Compound, Space group, System, Theory, Remark, Result
a 4-layer stack of WSi2N4 in AbBcBbA BcCaCcB CaAbAaC AbBcBbA stacking, -, "sites lettered from the bottom, anions in capitals", rev-vdW-DF2 with spin-orbit coupling, not checked against measurements, fraction of the CBM state localized on layer 1 from the bottom 0.00 %; fraction of the CBM state localized on layer 2 from the bottom 0.00 %; fraction of the CBM state localized on layer 3 from the bottom 0.00 %; fraction of the CBM state localized on layer 4 from the bottom 100 %
amorphous HfO2 with 6.7 OH/nm², -, "reaction O-H* + Ru(PhEt)(Et-chd) → O-Ru(Et-chd)(PhEt·H)* (Ru(PhEt)(Et-chd) = (1-ethyl-1,4-cyclohexadiene)(ethylbenzene)ruthenium), 1.19 nm² surface unit cell", HSE06-D3(BJ)//r²SCAN+rVV10, not checked against measurements; one patch of a glass that a learned potential made, "energy of the adsorbed products relative to the separated reactants, with surface annealing -0.55 eV"
amorphous SiO2 slab with 4.1 Si-bound CH3 groups per nm² of surface, -, "etch step (*O)3Si(CH3) + HF(g) + H2O(g) → (*O)2SiF(CH3) + *OH + H2O(g) (HF breaking the Si-O back bond, with H2O as the proton's relay), initial d(Si-O) = 1.62, 1.64, 1.67 Å and d(Si-C) = 1.85 Å at the reacting Si, 1.62 Å bond broken, cell area 1.45 nm²", r²SCAN+rVV10, one patch of a glass that a learned potential made; one site of one small amorphous model; charges from the smooth valence density, transition-state Bader charge q of the reacting silicon atom 3.12 e; transition-state Bader charge q of the reacting fluorine atom -0.84 e
amorphous ternary oxide containing indium and zinc in a mole ratio of 2 to 1, -, "In atom (bonded to 6 O at 2.13 to 2.36 Å), defect-free quenched configuration #2", r2SCAN, "such values missed their lab check, which had only other elements; a learned potential made the glass", ¹¹⁵In C_Q -208 MHz; electric field gradient asymmetry parameter 0.31
isolated system of two neutral thallium atoms, -, "unrestricted formalism, lowest electronic state obtained", scalar-relativistic PBE0, unlike r2SCAN's, excess of α over β electrons at an interatomic distance of 0.6 Å 4
gas-phase reaction Ga(iPr)Cl2 → GaCl2 + iPr, -, -, ωB97M(2)//PBE0-D3(BJ), not checked against measurements, bond strength as the dissociation enthalpy at T = 298 K 289.3 kJ mol⁻¹
gas-phase ion-pair formation e⁻ + Zr(MeCp)(OMe) → Zr(OMe)⁺ + MeCp⁻ + e⁻, -, -, ωB97M-V//ωB97X-D3(BJ), not checked against measurements, thermochemical threshold at 0 K 8.75 eV
Y-doped wurtzite GaN with Y on 41.7% of cation sites, -, "fully relaxed, single Ga28Y20N48 SQS", r²SCAN+rVV10, -, "mean Born effective charge of gallium at right angles to the c axis 2.74 e; Z*_33(Ga), mean, with axis 3 along c 2.78 e; mean Born effective charge of yttrium at right angles to the c axis 3.16 e; Z*_33(Y), mean, with axis 3 along c 3.40 e; mean Born effective charge of nitrogen at right angles to the c axis -2.92 e; Z*_33(N), mean, with axis 3 along c -3.04 e"
reaction RuO(tmm)* → RuO* + tmm* on Ru(0001), -, tmm: trimethylenemethane, RPBE//rev-vdW-DF2, -, energy barrier for the surface reaction from the adsorbed initial state 0.46 eV
a (001) superlattice of anatase TiO2 and ZrO2, -, "2 and 2 cation planes in turn, stress-free, space group P21/m, the ideal anatase cell's axes a ≤ b", LDA, the same calculation in r2SCAN+rVV10 missed its lab check, soft-mode frequency ω_s in the a direction 50 1/cm; frequency of the soft mode polarized along b 161 1/cm; c-axis soft-mode frequency 283 1/cm; relative weight of the soft mode in the phonon part of the permittivity (E ∥ a) 0.23; b-axis soft-mode contribution normalized to the b-axis ionic dielectric constant 0.18; soft-mode fraction of the ionic dielectric constant along c 0.12
gas-phase ion-pair formation e⁻ + InMePh → InMe⁺ + Ph⁻ + e⁻, -, -, B2GP-PLYP-D3(BJ)//ωB97X-D3(BJ), not checked against measurements, thermochemical threshold at 0 K 7.84 eV
H-loss channel forming SnH2(OH)⁻ in DEA to gaseous SnH3(OH), -, -, PBE0-D3(BJ)//ωB97X-D3(BJ), not checked against measurements, thermochemical threshold at 0 K 1.02 eV
wurtzite-structure AlN with 6.25% cation-site occupancy by hafnium and 2.08% charge-compensating metal-site vacancies, -, "(0001) film, +2% biaxial strain, one Al44Hf3N48 SQS", PBEsol, not checked against measurements, "clamped static relative permittivity perpendicular to the c axis 9.09; c-axis static dielectric constant, strain-clamped 11.49"
ScF3(100) at its sixfold site, -, "reaction ScI* + F* + SiI4(g) → ScI2* + SiFI3(g) at a top Sc atom (originally bonded to 6 F), 1.62 nm² cell", HSE06-D3(BJ)//r²SCAN+rVV10, not checked against measurements, ΔE of ligand uptake -0.52 eV
C2H2 adsorbed on Al/Co-terminated CoAl(110), -, -, rev-vdW-DF2, this method missed its lab check on binding energies, harmonic Gibbs free energy of adsorption at 10 Pa and 200 °C -1.80 eV; harmonic Gibbs free energy of adsorption at 10 Pa and 300 °C -1.54 eV; harmonic Gibbs free energy of adsorption at 10 Pa and 400 °C -1.28 eV
surface reaction AlH(CH3)2Cl* + Cu* → Al(CH3)2Cl* + CuH* on the Al-terminated (001) surface of θ-CuAl2, -, -, optB88-vdW//rev-vdW-DF2, the same calculation in rev-vdW-DF2 missed its lab check; an adsorbate has partly split; the surface itself rearranges, E_act vs. separately adsorbed reactants 0.52 eV
metathesis reaction TaI5(g) + SiH3N(CH3)2(g) → Ta(N(CH3)2)I4(g) + SiH3I(g), -, -, ωB97M-V//ωB97X-D3(BJ), not checked against measurements, reaction enthalpy ΔH_r (298 K) -48.9 kJ mol⁻¹; Gibbs free energy of the products relative to the reactants at 100 °C and 1 bar -49.6 kJ mol⁻¹; Gibbs free energy of the products relative to the reactants at 200 °C and 1 bar -49.9 kJ mol⁻¹; Gibbs free energy of the products relative to the reactants at 300 °C and 1 bar -50.1 kJ mol⁻¹; Gibbs free energy of the products relative to the reactants at 400 °C and 1 bar -50.4 kJ mol⁻¹
"SiCl2* ⟶ SiCl* + Cl* at the Si-terminated (011) facet of RhSi (MnP structure type, lattice constants b < a < c)", -, -, harmonic transition-state theory on optB88-vdW//rev-vdW-DF2, the same calculation in rev-vdW-DF2 missed its lab check on barriers, "200 °C forward rate constant, log10(k/s⁻¹) 9.7; 300 °C forward rate constant, log10(k/s⁻¹) 10.3; 400 °C forward rate constant, log10(k/s⁻¹) 10.7; log10 of the reverse rate constant in s⁻¹ at 300 °C, per site at unit coverages 9.4; log10 of the reaction probability per incident gas molecule at 300 °C 0.0"
antipolar o-ZrO2 (Pbca) containing 12.5% La and 6.25% Ce on a cation basis plus compensating V_O on 3.12% of the O sublattice, -, "fully relaxed, single Zr26La4Ce2O62 SQS", r²SCAN+rVV10, not checked against measurements; the antipolar phase is strongly distorted, shortest edge length of the pseudo-cubic unit cell 5.168 Å; intermediate pseudocubic lattice constant 5.195 Å; maximum pseudocubic lattice parameter 5.287 Å
RuAl, Pm-3m, "C trapped at a vacancy of Ru, C next to 2 Al and 3 Ru, including the vacancy's formation, C taken from diamond, removed Ru referred to the pure element", RPBE on rescaled r²SCAN geometries, not checked against measurements; a site further from the vacancy may bind it more, E_sol (no ZPE) 2.77 eV
extrinsic stacking fault on (1 1 1) with displacement vector 1/6[1 1 -2] on each of two planes in fcc Au, -, -, RPBE, not checked against measurements, stacking fault energy 0.026 J/m²
gaseous OsO4, -, name: osmium tetroxide, B2GP-PLYP-D3(BJ)//ωB97X-D3(BJ), not checked against measurements; the double hybrid and the other functionals disagree; spin-contaminated, IP_ad 13.09 eV
wurtzite-structure Al0.75Sc0.25N with 6.25% cation-site occupancy by zirconium and 2.08% charge-compensating metal-site vacancies, -, "(0001) film, +1% biaxial strain, one Al32Sc12Zr3N48 SQS", r²SCAN+rVV10, not checked against measurements, v_L along c at constant D 8.64 km s⁻¹
the aqueous cleavage of the Si-N bond of Si(NH2)2F-NHSiH3 (a cluster model of silicon nitride) by F⁻, -, "2 further explicit waters, etchant at 1 mol/L, associative path", ωB97M-V/SMD//B3LYP-D4, "this method missed its lab check; in ωB97M-V/SMD it lies below a neighboring minimum, so is no barrier from that side", Gibbs free energy change at 25 °C from the separated reactants to transition state 4 (H-transfer step) 48.9 kJ mol⁻¹
"S vacancy near the interface between amorphous SiO2 and monolayer MoS2, SiO2 on top", -, "located in the single layer of MoS2, 1.5 Å off interface #1", r²SCAN+rVV10, one site in one model; one charge is only metastable; a nearby site is lower; a lower state of another sort isn't counted; includes a wider rearrangement of the stack; a broken-symmetry spin state; the same calculation in HSE06 missed its lab check, (-1/-2) charge transition level above the VBM of monolayer MoS2 2.09 eV
the gas-phase dissociative ionization e⁻ + HfF2(NH2) → HfF2⁺ + NH2 + 2 e⁻, -, -, B2GP-PLYP-D3(BJ)//ωB97X-D3(BJ), not checked against measurements, thermochemical threshold at 0 K 12.10 eV
the reactant complex of the gas-phase reaction HfI4 + SiCl(OSiH3)3 → HfClI3 + SiI(OSiH3)3, -, singlet; second reactant: a molecular model of a chloride; surface modeled: silica, ωB97X-D3(BJ), -, Hf-I internuclear distance for the bond broken in going from reactants to products 2.74 Å; Mayer bond order of the Hf–I bond broken in the reaction 1.09; Si-Cl internuclear distance for the bond broken in going from reactants to products 2.06 Å; Mayer bond order of the Si–Cl bond broken in the reaction 1.04; r_Hf–Cl (bond formed during the reaction) 2.83 Å; Mayer bond index of the Hf-Cl bond that the reaction creates 0.30
amorphous InGaZnO4, -, "In atom (neighbours O at 2.15, 2.17, 2.23 and 2.25 Å; nearest metal Ga at 2.96 Å; 3.87 Å from the defect) with the most spin in its sphere at an O vacancy holding one H (charge 0; as H on metal; the missing O was bonded to 2 In and 1 Ga; nearest metals Ga at 2.1 Å, Ga at 2.3 Å, In at 2.5 Å, In at 2.7 Å and In at 3.4 Å)", HSE06 on r²SCAN geometries, a learned potential made the glass; it may ionize in a larger cell; this form is never the stable one in HSE06, s-projected atomic spin population (PAW sphere) 0.255 electrons; n_p↑ − n_p↓ within the atomic PAW sphere 0.050 electrons; local d spin magnetization in the PAW sphere 0.001 electrons
NF3 adsorbed on bare anatase TiO2(101), -, "coverage 0.86 per nm², intact", r²SCAN+rVV10, "not checked against measurements; at best metastable, as a reacted form is lower in r2SCAN+rVV10", adsorbate binding energy E_b (more negative = stronger binding) -0.44 eV
sinoite (Si2N2O), -, "Al substituting for Si, lowest-energy structure taken separately for each charge", HSEsol, not checked against measurements, "minimum eigenvalue of the elastic dipole tensor P(q = -1), electron chemical potential at the VBM (positive for a defect that expands the host) 5.6 eV; intermediate principal value of the elastic dipole tensor (positive = expansive) for charge state -1, Fermi level at the VBM 7.9 eV; largest principal value of the elastic dipole tensor in charge state -1 with the Fermi level at the VBM (positive for lattice expansion) 10.0 eV"
Si, Fd-3m, "ordered alloy with Sn on 1 of 8 Si sites, neutral Si7Sn cell of symmetry P-43m, in tension along [111], other stresses relaxed", r2SCAN, -, energy relative to the unstrained structure at 1% tensile strain 1.1 meV atom⁻¹; energy relative to the unstrained structure at 2.5% tensile strain 7.0 meV atom⁻¹; energy relative to the unstrained structure at 5% tensile strain 27.3 meV atom⁻¹; energy relative to the unstrained structure at 7.5% tensile strain 59.4 meV atom⁻¹; energy relative to the unstrained structure at 10% tensile strain 101.6 meV atom⁻¹; energy relative to the unstrained structure at 12.5% tensile strain 152.0 meV atom⁻¹
clean Cu(111) surface, -, "reaction [C5H9O2]* + Hf(NMe2)4 → NMe2* + [C5H9O2]Hf(NMe2)3* (Hf(NMe2)4 = tetrakis(dimethylamido)hafnium) at a full inhibitor layer of pivalic acid (bound by tBuCOOH → C5H9O2* + ½ H2; 3.4 per nm²), surface cell area 1.48 nm², p = 10 Pa", transition-state theory on r²SCAN+rVV10, "not checked against measurements; from a constrained structure, not a true saddle; with estimated vibrations", "log10 of the net turnover frequency in s⁻¹ at 150 °C, neglecting competing reactions -22.1; log10 of the net turnover frequency in s⁻¹ at 250 °C, neglecting competing reactions -19.0; log10 of the net turnover frequency in s⁻¹ at 350 °C, neglecting competing reactions -17.1"